Calculated properties

According to transition-state theory on HSE06-D3(BJ)//r2SCAN+rVV10 (no better than guessing on published processes), the initial uptake of MoCl5 after the inhibitor trimethoxy(propyl)silane (100 Pa; a layer with a one-molecule gap in each cell wherever it stays) on amorphous Si3N4 with 4.3 NH2 and 4.3 NH per nm² versus amorphous SiO2 with 4.1 OH per nm² (precursor at 10 Pa) (remark: r2SCAN+rVV10 missed its lab check on sticking probabilities; first steps on ideal surfaces, not a film's selectivity; one patch of a glass that a learned potential made; the slab has a lower form; this approach missed its lab check on selectivity; uptake on Si3N4 may be too high; uptake on SiO2 may be too low) has a log10[uptake rate on Si₃N₄ / uptake rate on SiO₂] at 250 °C of 0.3, a log10[uptake rate on Si₃N₄ / uptake rate on SiO₂] at 400 °C of 1.1 and a log10[uptake rate on Si₃N₄ / uptake rate on SiO₂] at 550 °C of 1.6.